Q: What does PBE0-D3(BJ)//ωB97X-D3(BJ) give for dissociative electron ionisation of an isolated ZrCl(NH₂)₃ molecule giving neutral Zr(NH₂)₃, Cl⁺ and 2 outgoing electrons (remark: not checked against measurements)?
A: The thermochemical threshold at 0 K is 18.14 eV.

Q: What does B2GP-PLYP-D3(BJ)//ωB97X-D3(BJ) give for the WBr⁻ + O dissociation channel of electron attachment to an isolated WOBr molecule (remark: not checked against measurements; a ground state's spin is unsure)?
A: The thermochemical threshold at 0 K is 6.16 eV.

Q: What does CCSD(T)//ωB97X-D3(BJ) give for the gas-phase ion-pair formation e⁻ + GaH3(NMe3) → GaH2(NMe3)⁺ + H⁻ + e⁻ (remark: not checked against measurements)?
A: The thermochemical threshold at 0 K is 8.17 eV.

Q: What does ωB97M-V//ωB97X-D3(BJ) give for the gas-phase dissociative electron attachment e⁻ + ZnMe(OPh) → Zn(OPh) + CH3⁻ (remark: not checked against measurements)?
A: The thermochemical threshold at 0 K is 3.23 eV.

Q: What does ωB97M-V//ωB97X-D3(BJ) give for the gas-phase electron-impact dissociative ionization e + PO₂H → P(O)H⁺ + O + 2e (remark: not checked against measurements)?
A: The thermochemical threshold at 0 K is 16.02 eV.

Q: What does CCSD(T)//ωB97X-D3(BJ) give for Br⁻ formation from gaseous CFBrI₂ by electron-induced ion-pair dissociation, leaving CFI₂⁺ (remark: not checked against measurements)?
A: The thermochemical threshold at 0 K is 6.82 eV.

Q: What does PBE0-D3(BJ)//ωB97X-D3(BJ) give for the gas-phase dissociative electron attachment e⁻ + In(MeCp) → In + MeCp⁻ (remark: not checked against measurements)?
A: The thermochemical threshold at 0 K is 1.45 eV.

Task: estimate the PBE0-D3(BJ)//ωB97X-D3(BJ) result for the gas-phase dissociative ionization e⁻ + AsH(OMe) → As(OMe)⁺ + H + 2 e⁻ (remark: not checked against measurements).
Answer: thermochemical threshold at 0 K 10.84 eV

Task: estimate the r2SCAN-D4//ωB97X-D3(BJ) result for O⁻ formation from gaseous RuOI by electron-induced ion-pair dissociation, leaving RuI⁺ (remark: not checked against measurements; a ground state's spin is unsure).
Answer: thermochemical threshold at 0 K 11.38 eV

Task: estimate the B2GP-PLYP-D3(BJ)//ωB97X-D3(BJ) result for the gas-phase dissociative electron attachment e⁻ + GeMe2(SiH3) → GeMe2⁻ + SiH3 (remark: not checked against measurements).
Answer: thermochemical threshold at 0 K 1.46 eV

Task: estimate the r2SCAN-D4//ωB97X-D3(BJ) result for electron-attachment-induced dissociation of gaseous FeS into S⁻ and a neutral iron atom (remark: not checked against measurements).
Answer: thermochemical threshold at 0 K 1.78 eV

Q: What does ωB97M-V//ωB97X-D3(BJ) give for dissociative ionization of gaseous Ru(CO)₂(N₂) to Ru(CO)₂⁺ + N₂ + 2e⁻ by electron impact (remark: not checked against measurements; unsure, as CCSD(T) disagrees)?
A: The thermochemical threshold at 0 K is 7.98 eV.

Task: estimate the B2GP-PLYP-D3(BJ)//ωB97X-D3(BJ) result for the Ru(CO)₂⁻ + H dissociation channel of electron attachment to an isolated RuH(CO)₂ molecule (remark: not checked against measurements).
Answer: thermochemical threshold at 0 K 0.98 eV

Task: estimate the ωB97M-V//ωB97X-D3(BJ) result for the gas-phase electron-impact dissociative ionization e + Se(CF₃)Cl → Se(CF₃)⁺ + Cl + 2e (remark: not checked against measurements).
Answer: thermochemical threshold at 0 K 12.54 eV

Q: What does B2GP-PLYP-D3(BJ)//ωB97X-D3(BJ) give for the gas-phase dissociative electron attachment e⁻ + TiCl3(NSi2H6) → TiCl2(NSi2H6) + Cl⁻ (remark: not checked against measurements)?
A: The thermochemical threshold at 0 K is 0.74 eV.

Q: What does ωB97M-V//ωB97X-D3(BJ) give for the gas-phase dissociative electron attachment e⁻ + SiMe3(CH2tBu) → SiMe3⁻ + CH2tBu (remark: not checked against measurements)?
A: The thermochemical threshold at 0 K is 2.94 eV.

Q: What does PBE0-D3(BJ)//ωB97X-D3(BJ) give for the gas-phase dissociative ionization e⁻ + Ru(CO)4(PMe3) → Ru(CO)4 + PMe3⁺ + 2 e⁻ (remark: not checked against measurements)?
A: The thermochemical threshold at 0 K is 9.60 eV.

Task: estimate the B2GP-PLYP-D3(BJ)//ωB97X-D3(BJ) result for the SnI⁻ + H dissociation channel of electron attachment to an isolated SnHI molecule (remark: not checked against measurements).
Answer: thermochemical threshold at 0 K 0.94 eV

Q: What does CCSD(T)//ωB97X-D3(BJ) give for the gas-phase ion-pair formation e⁻ + GeH3(NEtMe) → GeH2(NEtMe)⁺ + H⁻ + e⁻ (remark: not checked against measurements)?
A: The thermochemical threshold at 0 K is 8.97 eV.

Task: estimate the r2SCAN-D4//ωB97X-D3(BJ) result for the gas-phase dissociative ionization e⁻ + NHEt → C2H5 + NH⁺ + 2 e⁻ (parent molecule: ethylaminyl radical) (remark: not checked against measurements; a ground state's spin is unsure).
Answer: thermochemical threshold at 0 K 16.85 eV

Q: What does ωB97M-V//ωB97X-D3(BJ) give for the gas-phase dissociative ionization e⁻ + SbMe2(SMe) → SbMe(SMe) + CH3⁺ + 2 e⁻ (remark: not checked against measurements)?
A: The thermochemical threshold at 0 K is 12.14 eV.

Task: estimate the ωB97M-V//ωB97X-D3(BJ) result for the gas-phase dissociative electron attachment e⁻ + Sc(SiMe3)Cl2 → ScCl2 + SiMe3⁻ (remark: not checked against measurements).
Answer: thermochemical threshold at 0 K 1.35 eV

Q: What does r2SCAN-D4//ωB97X-D3(BJ) give for the gas-phase electron-impact dissociative ionization e + FeCl(CO)₃ → Fe(CO)₃⁺ + Cl + 2e (remark: not checked against measurements; a ground state's spin is unsure)?
A: The thermochemical threshold at 0 K is 11.28 eV.

Q: What does ωB97M-V//ωB97X-D3(BJ) give for dissociative electron attachment to gas-phase BCl₂(OH) producing BCl₂⁻ and OH (remark: not checked against measurements)?
A: The thermochemical threshold at 0 K is 4.94 eV.